crystal & system & functional & bond length d_N–Si of the additional bond between the two reacting species [Å] & bond order (Mayer) of the additional N···Si bonding interaction between the reactants & Hirshfeld charge of the first reactant fragment [e] \\
\hline
product complex of the gas-phase reaction Mo(N(CH3)2)4 + cyclo[NHSiH2NHSiH2] → Mo(cyclo[NSiH2NHSiH2])(N(CH3)2)3 + HN(CH3)2 & singlet; second reactant: a molecular model of a silazane ring of two Si; surface modeled: silicon nitride & ωB97X-D3(BJ) & 2.24 & 0.37 & 0.35 \\